Calculated properties

DFT (r2SCAN) predicts that As1 Au2 P1 Sr2 (P-6m2) ([11-20] axis strained uniaxially by +2.4%) has an E_strain of 5.264 meV atom⁻¹ and a stress along the uniaxial loading direction (positive for tension) of 2.945 GPa.
PET-OMAD-S (machine-learned potential) predicts that Ga3 Sc2 (Immm) (+1% equibiaxial strain in (100)) has an E_strain of 1.596 meV atom⁻¹ and a ⟨σ_∥⟩ (tension positive) of 1.351 GPa.
PET-MAD-S 1.6 (machine-learned potential) predicts that Ag2 Ga1 In1 Pt4 (P4/mmm) (-2% equibiaxial strain in (001)) has an E_strain of 7.765 meV atom⁻¹ and a ⟨σ_∥⟩ (tension positive) of -3.958 GPa.
PET-OMat-S (machine-learned potential) gives Ce1 Co1 Sb2 (P4/nmm) (+0.8% equibiaxial strain in (110)) an E_strain of 1.346 meV atom⁻¹ and a ⟨σ_∥⟩ (tension positive) of 1.172 GPa.
MACE-MPA-0 (machine-learned potential) gives Ti3Pt3Ge2Si (Imm2) (+1.6% biaxial strain in the (001) plane) an E_strain of 5.429 meV atom⁻¹ and a ⟨σ_∥⟩ (tension positive) of 3.029 GPa.
PET-OMat-S (machine-learned potential) gives C1 N4 O1 Zr6 (C2) (+1.5% equibiaxial strain in (001)) an E_strain of 6.259 meV atom⁻¹ and a ⟨σ_∥⟩ (tension positive) of 5.397 GPa.
hybrid DFT (HSE06) gives B2 Fe3 U1 (P6/mmm) (+4.5% equibiaxial strain in (0001)) an E_strain of 76.75 meV atom⁻¹ and a ⟨σ_∥⟩ (tension positive) of 24.46 GPa.
Stillinger-Weber (force field) predicts that Cd1 S2 Se3 Zn4 (R3m) (+1.2% equibiaxial strain in (0001)) has an E_strain of 2.574 meV atom⁻¹ and a ⟨σ_∥⟩ (tension positive) of 1.528 GPa.
PET-MAD-S 1.6 (machine-learned potential) predicts that ordered In0.5Ga0.5Bi (C2/m) (+2.4% equibiaxial strain in (001)) has an E_strain of 4.854 meV atom⁻¹ and a ⟨σ_∥⟩ (tension positive) of 1.064 GPa.
mBEEF predicts that PtO2 (Pa-3) (+2.4% biaxial strain in the (111) plane, other dimensions held) has an E_strain of 21.17 meV atom⁻¹ and a ⟨σ_∥⟩ (tension positive) of 14.24 GPa.
DFT-PBEsol gives Ag4 Ge2 S4 Se1 Te1 (Cm) (+1% equibiaxial strain in (001)) an E_strain of 1.054 meV atom⁻¹ and a ⟨σ_∥⟩ (tension positive) of 0.824 GPa.
MACE-MPA-0 (machine-learned potential) predicts that HfSn2 (Cmcm) (+1.5% shear strain between [001] and [010]) has an E_strain of 0.892 meV atom⁻¹ and a stress in shear of 0.842 GPa.
DFT-PBEsol gives Ca3 Cu1 Rh1 (P21/m) (-1.6% equibiaxial strain in (100)) an E_strain of 3.150 meV atom⁻¹ and a ⟨σ_∥⟩ (tension positive) of -1.216 GPa.
DFT-PBEsol gives Cu1 Nb1 O3 (C2/m) ([100] axis strained uniaxially by +3%) an E_strain of 2.315 meV atom⁻¹ and a stress along the uniaxial loading direction (positive for tension) of 2.123 GPa.
WC predicts that CuAu-ordered GaP0.5As0.5 (+1% equibiaxial strain in (001)) has an E_strain of 1.659 meV atom⁻¹ and a ⟨σ_∥⟩ (tension positive) of 1.209 GPa.
MACE-MPA-0 (machine-learned potential) predicts that YSc2InN (P4/mmm) (-1.5% biaxial strain in the (100) plane) has an E_strain of 4.815 meV atom⁻¹ and a ⟨σ_∥⟩ (tension positive) of -2.746 GPa.